We ran DFT (r2SCAN) on an O atom (bonded to 4 In; 3.50 Å from the defect) at interstitial H (charge -1; as H on metal; nearest metals In at 1.9 Å, In at 2.0 Å, Zn at 2.5 Å, Zn at 2.8 Å and In at 3.0 Å) in amorphous In-Zn oxide (In:Zn = 2:1) (remark: such values missed their lab check; a learned potential made the glass; usually not the lowest form at this charge) and found that its ¹⁷O quadrupolar coupling constant C_Q is 1.33 MHz and its asymmetry η_Q of the quadrupole coupling tensor is 0.81.